- monoclinic O₄PuRb₃ (space group P2/c): r2SCAN shifted to the HSE06 gap long-wavelength index of refraction 1.84, ε_∞ 3.38, index of refraction n for 589 nm light 1.89, birefringence Δn at long wavelengths 0.132, double refraction for 589 nm light 0.156, Abbe number V_d 17
- monoclinic CuGe₂Hf₂ (space group C2/m): r2SCAN Im ε_inter at ħω = 0.5 eV 38, Im ε_inter at ħω = 0.75 eV 29, Im ε_inter at ħω = 1 eV 26, Im ε_inter at ħω = 1.25 eV 25, Im ε_inter at ħω = 1.5 eV 24, Im ε_inter at ħω = 2 eV 19